At the HISS level, MnPtZn₂ (I4/mmm) (at a pressure of 3 GPa) shows a volume of 14.4 Å³ per atom.
At the r2SCAN level, Ag₂LiMg₃ (P4/mmm) shows a volume of 18.4 Å³ per atom.
At the r2SCAN+rVV10 level, NiO₂ (I4₁/amd) shows a volume of 9.7 Å³ per atom.
According to r2SCAN, H₂Mn (I4/mmm) (remark: not the ground state) has a volume of 7.1 Å³ per atom.
According to SevenNet-0 (machine-learned potential), Al₄CoNi₂Pt (P4mm) has a volume of 12.6 Å³ per atom.
At the PBEsol level, Ca₇In₃O₂ (Cmmm) (at a pressure of 0.5 GPa) shows a volume of 22.8 Å³ per atom.
At the HSE06 level, Hf₃NiP (Cmcm) shows a volume of 18.6 Å³ per atom.
At the r2SCAN level, FeNb₂V₃ (R-3m) (-0.8% (0001) biaxial strain) shows a volume of 14.4 Å³ per atom.